tetragonal InRuSc$_2$ (space group P4/mmm) by DFT (r2SCAN) -> surface energy of the lowest termination of the easiest face 1.12 J/m²